First-principles data

At the ωB97X-D3(BJ) level, the reaction of TaFI4 with HF to form TaF2I3 and HI in the gas phase shows a d(Ta-I) for the reacting bond of reactant 1 of 2.65 Å, a Mayer bond order of the reacting Ta-I bond in the first reactant of 1.26, a Hirshfeld atomic charge on tantalum in reactant 1 of 0.44 e, a r(H-F) for the reacting bond of reactant 2 of 0.93 Å and a Mayer bond order (MBO) of the reactive H–F bond in the second reactant of 0.97.